Crystal; Space group; Case; Functional; Result
AlRu; Pm-3m; B atoms randomly occupying interstitial sites, 2.8 for every 100 atomic sites of the perfect crystal; DFT-PBEsol; "shortest distance from B to the nearest B 3.63 Å; shortest distance from B to the nearest Al 1.97 Å; shortest distance from B to the nearest Ru 2.02 Å; shortest distance from Al to the nearest Al 2.54 Å; shortest distance from Al to the nearest Ru 2.38 Å; shortest distance from Ru to the nearest Ru 2.85 Å"
ZrN; Fm-3m; B randomly substituted for N, N-site fraction 24%, overall site fraction 12.0/100; DFT-PBEsol; "shortest distance from B to the nearest B 3.25 Å; shortest distance from B to the nearest N 3.20 Å; shortest distance from B to the nearest Zr 2.29 Å; shortest distance from N to the nearest N 3.14 Å; shortest distance from N to the nearest Zr 2.25 Å; shortest distance from Zr to the nearest Zr 3.18 Å"